With DFT-PBEsol, we obtain for Re substituting for Hf in HfSiO4 (I41/amd) (1 in 8) a M_tot per cell of 1 μB. With PET-OMat-S (machine-learned potential), we obtain for a neutral Ga-on-Cr antisite (6-fold site) in Cr3GaC2 (P63/mmc) (48-atom cell, from the pure elements) a formation energy E_f of 3.68 eV.